Simulation summary

formula & space group & theory & result \\
\hline
ErB3C3 & P-62m, no. 189 & r2SCANh & density 5.03 g cm⁻³; energy relative to the most stable decomposition products 55 meV per atom \\
MoNiO4 & Cmcm, no. 63 & r2SCAN+U+rVV10 & density 4.87 g cm⁻³; energy relative to the most stable decomposition products 35 meV per atom \\
Cu3RhH & P3m1, no. 156 & r2SCAN & density 9.56 g cm⁻³; energy relative to the most stable decomposition products 53 meV per atom; atomization energy per atom 3.85 eV atom⁻¹; N(EF) 0.38 per eV per atom \\
Mn15TcN16 & Im-3m & r2SCAN & density 6.43 g cm⁻³; energy relative to the most stable decomposition products 28 meV per atom; atomization energy per atom 4.64 eV atom⁻¹; N(EF) 0.30 per eV per atom \\